{"compound": "intermetallic PtAl2", "space_group": "Fm-3m, cubic", "system": "freestanding 0.83-nm-thick (110)-oriented thin film, 4-layer slab", "method": "r2SCAN", "remark": "this method missed its lab check on elements' work functions", "work function [eV]": 4.56}
{"compound": "reaction of TaH3(CH3O)2 with H2 to form TaH4(CH3O) and CH3OH in the gas phase", "method": "CCSD(T)//ωB97X-D3(BJ)", "remark": "the same calculation in ωB97M-V missed its lab check on activation energies; the saddle lies below the separated products; its basis overbinds saddles with such heavy atoms, so the barrier is probably too low", "activation enthalpy ΔH‡ at 298 K for the singlet pathway from isolated reactants [kJ/mol]": 146.8}
{"compound": "amorphous SiO2 surface with OH at an areal density of 4.1 nm⁻²", "system": "C atom (in C6H18N3Ta; bonded to 3 H and N; one of 6 alike) of the adsorbed product of the step O-H* + O-Ta(NMe2)4* → (O)2Ta(NMe2)3* + HNMe2 (earlier: Ta(NMe2)5 binds at O-H and loses NMe2 as HNMe2), coverage 0.69 × 10¹⁴ cm⁻²", "method": "r2SCAN+rVV10", "remark": "one small patch, and a learned potential made the glass; the surface is metastable, as it has a lower form; the product may have lower forms", "shortest C-H bond distance [Å]": 1.08, "max. C-H bond distance [Å]": 1.10, "bond length d(C-N) [Å]": 1.46, "height z (z = 0 at the top heavy atom of the adsorbate-free surface) [Å]": 2.7}
{"compound": "non-crystalline In–Ga–Zn oxide with [In]:[Ga]:[Zn] = 3:2:1", "system": "O atom (bonded to 2 In and 2 Ga; 3.36 Å from the defect) at an O vacancy holding one H (charge -1; as H on metal; the missing O was bonded to 1 In, 1 Ga and 1 Zn; nearest metals In at 1.7 Å, Ga at 1.8 Å, Ga at 2.7 Å, Ga at 3.1 Å and In at 3.7 Å)", "method": "LAK on r2SCAN geometries", "remark": "such values missed their lab check; a learned potential made the glass; metals trap two of the electrons, and in HSE06 such forms are almost never as stable as charge +1; includes a lasting rearrangement of the glass", "¹⁷O quadrupole coupling constant (C_Q) [MHz]": 3.61}
{"compound": "reaction NiCp(NO)* → Ni(cyclo[CCHCHCHCH])(NO)* + H* on Al/Ni-terminated NiAl(110) precovered with 12.8 Al per nm²", "system": "cell cross-section 0.94 nm^2", "method": "optB88-vdW//rev-vdW-DF2", "remark": "the same calculation in rev-vdW-DF2 missed its lab check on clean surfaces' barriers; the surface itself rearranges; the barrier may be too low, as DFT didn't follow the whole path", "forward barrier E_a,fwd, referenced to the adsorbed reactant [eV]": 1.74, "transition-state energy relative to the gas-phase reactant [eV]": -1.84}
{"compound": "amorphous GaZnO_x (Ga/Zn = 1/2)", "system": "Zn atom (neighbours O at 1.86, 1.90, 2.02 and 2.13 Å; nearest metal Zn at 2.91 Å), defect-free, melt-quenched sample 3", "method": "r2SCAN ΔSCF", "remark": "not checked against measurements; a learned potential made the glass", "zinc 2p core-level binding energy minus its mean value in the film without defects [eV]": -0.57}
{"compound": "single Ir adatom at a close-packed step of Ni(100)", "method": "RPBE", "remark": "the same calculation in r2SCAN+rVV10 missed its lab check on barriers; the adatom is metastable, as it's lower once it enters or rearranges the surface", "terrace hopping barrier, upper terrace [eV]": 1.132, "energy barrier for hops parallel to the step, at its lower edge [eV]": 0.538, "activation energy for hopping down over the step edge, starting at the upper edge [eV]": 1.492, "E_ES (hopping), descent saddle relative to terrace saddle [eV]": 0.383, "step-edge exchange barrier for downward transport, referenced to the adatom at the upper edge [eV]": 0.709, "ES barrier for descent by exchange, E_saddle(step) − E_saddle(terrace) [eV]": -0.399}
{"compound": "monoclinic ZrO2", "space_group": "P21/c", "system": "F on O's site next to Ga on Zr's site, charge 0, on the O site with 3 Zr at 2.05 to 2.16 Å, atom: F with 2 Zr at 2.19 to 2.26 Å, 1 Ga at 2.32 Å and 5 O at 2.59 to 2.80 Å, part of the defect", "method": "PBEsol ΔSCF on r2SCAN geometries", "remark": "such values missed their lab check, which had only other elements", "F 1s core-level shift with respect to F_O in the +1 charge state [eV]": -0.97}